When the decomposition of surface-bound Rh(CH2CHCH2)3 to surface-bound Rh(CH2CHCH2)2(CH2CHCH) and H on Rh(111) with 3.8 coadsorbed NH per nm² (supercell area of 1.57 nm²) is calculated with r²SCAN+rVV10//rev-vdW-DF2 (remark: the same calculation in rev-vdW-DF2 missed its lab check on clean surfaces' barriers; the slab's lower magnetic state isn't used), the E_TS − E_IS, with the adsorbed reactant as initial state is 1.02 eV.